Calculated properties

1. third intermediate in the aqueous cleavage of the Si-N bond of Si(NH2)3-NHSiH3 (a cluster model of silicon nitride) by water (helped by NH4⁺), 3 further explicit waters, etchant at 1 mol/L, associative path; at this point: adduct: ωB97M-V/SMD//B3LYP-D4 WBI(Si–N_leaving) 0.71, IAO partial charge of the central Si 1.73 e, leaving N atom charge (IAO) -1.20 e, Wiberg bond index of the newly formed Si–O bond 0.87